DFT results

amorphous InGaZnO4 cooled from the melt at 270 K/ps, Ga atom (bonded to 5 O at 1.85 to 2.12 Å), no defects, quench #8
functional: LAK on r2SCAN geometries
remark: such values missed their lab check; a learned potential made the glass
quadrupole coupling C_Q of ⁷¹Ga: -29.7 MHz